Calculated properties

formula, case, theory, remark, result
"AlMe2Cl adsorbed on GaAs(100)-(2×2), ending in As dimers with one H each", "coverage 0.78 per nm², intact", ωB97M-V//r2SCAN+rVV10, not checked against measurements, adsorption energy referenced to ½ [Me2AlCl]2 -0.51 eV
gaseous GaCl(OMe), name: chloro(methoxo)gallium, ωB97M-V//ωB97X-D3(BJ), -, E(cation//cation) − E(cation//neutral) -1.12 eV; energy of the relaxed anion relative to the anion at the neutral geometry -0.68 eV
surface reaction MoO2(NH3)Br2(ads) → MoO2(HBr)(NH2)Br(ads) on Mo/N-terminated β-Mo2N(001), -, optB88-vdW//rev-vdW-DF2, this method puts whole depositions too far uphill, ΔE of reaction with adsorbates at infinite separation 1.36 eV
addition channel of the gas-phase MoO2Cl2 + H2 reaction leading to MoH(O)(OH)Cl2, -, transition-state theory with Eckart tunneling on PW6B95-D3(BJ)//ωB97X-D3(BJ), not checked against measurements; may be far slower at low pressure, log10 of the high-pressure-limit rate constant (cm³ molecule⁻¹ s⁻¹) at 100 °C -35.6; log10 of the high-pressure-limit rate constant (cm³ molecule⁻¹ s⁻¹) at 200 °C -30.9; log10 of the high-pressure-limit rate constant (cm³ molecule⁻¹ s⁻¹) at 300 °C -27.6; log10 of the high-pressure-limit rate constant (cm³ molecule⁻¹ s⁻¹) at 400 °C -25.3
"Si0.5Ge0.5(100)-(2×1), with one H on each dimer atom, after adsorbing 2.4 HF per nm²", 1.23 nm² cell, r2SCAN+rVV10, "a rebuilt layer, which a real surface needn't reach; one random arrangement of the alloy; this method missed its lab check on level shifts", surface-modification-induced change in vacuum level relative to the electrostatic potential at the slab center 0.42 eV
amorphous In-Ga-Zn-O (In:Ga:Zn = 1:2:1), "Ga atom (with a share of the trapped electrons; neighbours O at 1.85, 1.88 and 1.95 Å; nearest metal In at 2.53 Å; 1.6 Å from the defect) at an O vacancy holding one H (charge -1; as H on metal; the missing O was bonded to 1 In, 2 Ga and 1 Zn; nearest metals Ga at 1.6 Å, In at 1.8 Å, Ga at 2.1 Å, Zn at 2.6 Å and Zn at 3.6 Å)", r2SCAN ΔSCF, "not checked against measurements; a learned potential made the glass; metals trap two of the electrons, and in HSE06 such forms are almost never as stable as charge +1; without the cell's charged background, about 0.2 eV higher per unit of positive charge", "Ga 2p chemical shift in binding energy, referenced to the average of all Ga sites in the defect-free film -0.93 eV"
clean (10-10) surface of AlN, "O atom (bonded to H and C; donating an H bond to N) of intact adsorbed HCOOH, surface concentration Γ = 1.08 nm⁻²", r2SCAN+rVV10, "at best metastable, as a reacted form is lower", oxygen–hydrogen bond length 0.98 Å; oxygen–carbon bond length 1.40 Å; H···N distance of the donated hydrogen bond 2.11 Å; vertical offset Δz from the highest non-H atom of the pre-adsorption surface 2.0 Å
the reaction O2* → 2 O* on Rh(111) precovered with 6.0 CO per nm², 1.01 nm² cell, rev-vdW-DF2, this method missed its lab check on clean surfaces' barriers; any barrier to entering the layer is left out, E_TS − E(gas-phase reactant) -1.30 eV